Simulation summary

[ωB97M-V//r2SCAN+rVV10 with a CCSD(T) cluster correction] α-cristobalite SiO2(101) with 4.9 Q3 silanols per nm², etch step (*O)3Si(OH) + HF(g) + NH3(g) → (*O)2SiF(OH) + *OH + NH3(g) (HF breaking the Si-O back bond, with NH3 as the proton's relay), 1.63 nm² surface cell (remark: not checked against measurements; a proton is already shared or passed in the adsorbed state; other bonds change too): E_coads of both molecules before reaction (negative if bound) = -1.47 eV